At the r²SCAN level, intermetallic BaSrCa2Pt in P4/mmm shows a Vzz at the Pt nucleus of 8.61 ×10²¹ V/m² and an EFG asymmetry (Pt) of 0.00.
According to r²SCAN, Ag2 F2 Hg1 S1 in Cmcm has a Vzz at the Hg nucleus of -54.5 ×10²¹ V/m², an EFG asymmetry (Hg) of 0.17, a Hg quadrupolar coupling constant CQ (absolute value) of 510 MHz and a position of the highest-frequency peak in the mercury NQR spectrum of 256 MHz.
At the r2SCAN+rVV10 level, Ca6SiN2 in C2/m shows an E_hull of 81 meV atom⁻¹, an E_coh per atom of 3.80 eV per atom and a theoretical density of 2.17 g cm⁻³.
At the r²SCAN level, N11 Si6 Sm3 in P4bm (remark: signs depend on the cell's orientation) shows a nonlinear optical coefficient d33 of -2.36 pm/V.
At the r2SCAN with HSE06 band edges level, interstitial Ca in Ca3WO6 in R-3 (in the growth that favours it most) (remark: further charges may be stable) shows a defect formation energy of the 0 charge state for EF at the valence band edge of 3.73 eV.
At the r2SCAN with HSE06 band edges level, O_S in calcium zinc oxysulfide in P63mc (in the growth limit that most favours this defect) shows a defect formation energy of the 0 charge state for EF at the valence band edge of 0.72 eV.
At the r2SCAN with HSE06 band edges level, Cr on V's site in tetragonal scheelite BiVO4 in I41/a shows a (+/0) charge transition level above the VBM of 1.96 eV and a (+/0) charge transition level below the CBM of 1.33 eV.
According to r²SCAN, Al1 Cu2 Ga1 S2 Se2 in C2 has an effective mass of the hole polaron of 0.99 m₀.
According to r2SCAN + spin-orbit coupling, Ag1 Ba1 F1 Te1 in P4/nmm has an intrinsic Seebeck coefficient at 900 K with DOS scattering of -866 μV K⁻¹.
At the r²SCAN level, Y3RhPt2In3 in P-62m shows a Vzz at the Pt nucleus of 34.7 ×10²¹ V/m² and an EFG asymmetry (Pt) of 0.00.
At the r²SCAN level, tungsten dioxide in I41md shows a total DOS at the Fermi energy calculated with SOC of 0.14 per eV per atom and a cohesive energy including spin-orbit coupling of 6.48 eV per atom. In experiments on WO2 (P21/c), the cohesive energy is 6.71 eV per atom (heats of formation).
At the r2SCAN + spin-orbit coupling level, manganese platinum oxide (MnPt2O6) in P-31m shows a Mn orbital magnetic moment (spin quantization axis along [1 0 −0.06]) of 0.042 μ_B.
According to r2SCAN with HSE06 band edges, Ti_Nb in copper niobium oxide (CuNb3O8) in P21/c (4e position (0.49, 0.24, 0.33), grown under conditions most conducive to this defect) (remark: further charges may be stable) has a defect formation energy of the -1 charge state for EF at the valence band edge of 0.48 eV.
According to r²SCAN, Sc5Ag in Cm has a ρλ along the worst axis of 130 ×10⁻¹⁶ Ω m².
According to r2SCAN+rVV10, K2BaHgBi2 in Pmc21 has a Vzz at the Hg nucleus of -9.44 ×10²¹ V/m² and an EFG asymmetry (Hg) of 0.92.
At the r²SCAN level, CsCr4VSe8 in P-1 shows a Vzz at the Cs nucleus of 9.10 ×10²¹ V/m², an EFG asymmetry (Cs) of 0.47, a Cs quadrupolar coupling constant CQ (absolute value) of 0.755 MHz, a position of the highest-frequency peak in the cesium NQR spectrum of 0.158 MHz, a Vzz at the V nucleus of -6.36 ×10²¹ V/m² and an EFG asymmetry (V) of 0.39.